Calculations on Ba2NiH4 (I4/mmm) with PBE0 yield a calculated bandgap of 2.06 eV.

With TASK, we obtain for the (100) surface of Sc5Ga2N7 (C2/m) (9.8 Å film) a CBM depth below vacuum of 3.09 eV.

Calculations on silver incorporated on the titanium sublattice (8-fold site) in hexagonal Si3Ti5 (#193) (1 in every 30 substituted) with PET-MAD-S 1.6 (machine-learned potential) yield a ΔE_sub of 2.50 eV.

Calculations on tetragonal BCrZr (#129) with optB88-vdW yield a density of states N(E) averaged over approximately EF ± 0.4 eV of 0.638 states/eV per atom.

With DD-r2SCANH, we obtain for hexagonal ClLi (#194) a calculated largest spacing between adjacent energy levels near the Fermi level of 9.785 eV and a calculated HOMO-LUMO gap of 9.785 eV. In experiments on ClLi (Fm-3m), the band gap is 9.5 eV (approximate, exciton absorption not clearly separated, optical absorption).

With r2SCAN+D3(BJ), we obtain for a 2D sheet of monoclinic ordered HfSe0.5Te1.5 (#6) (layer number N = 1) an ionization energy of 4.86 eV.

Calculations on nickel incorporated on the iron sublattice in tetragonal FeNb2Pd (#123) (25% Ni doping) with vdW-DF3-opt2 yield a density of states N(E) averaged over approximately EF ± 0.4 eV of 0.966 states/eV per atom.

With mBEEF, we obtain for cubic AsRhSr (#198) (remark: doubtful: it includes the strain energy of another functional's geometry) a formation energy from the elements of -1.00 eV/atom.

Calculations on Ti8Ta2Rh (P-1) with PBEsol yield a density of states N(E) averaged over approximately EF ± 0.4 eV of 1.387 states/eV per atom.

Calculations on the rhombohedral ordered MgSe0.5Te0.5 (10-10) surface (#166) (10.4 Å thick film) with PBEsol yield a CBM depth below vacuum of 3.95 eV.

Calculations on RuNi3Al4 (P4/mmm) with PET-OMat-S (machine-learned potential) yield a C44 of 109.3 GPa, an isotropic Poisson ratio (VRH) of 0.286, an aggregate compressional wave velocity VP of 6.534 km s⁻¹, a transverse acoustic velocity vT in polycrystalline form of 3.577 km s⁻¹ and a Debye temperature from elastic constants of 512.2 K.

With r²SCAN, we obtain for rhombohedral Fe4Ni (#166) a lattice parameter a of 2.560 angstrom, a length of lattice vector c of 31.14 angstrom, a mass per unit volume of 7.949 g cm⁻³, an average nearest-neighbour interatomic distance of 2.525 angstrom and a shortest interatomic distance d_min of 2.502 angstrom.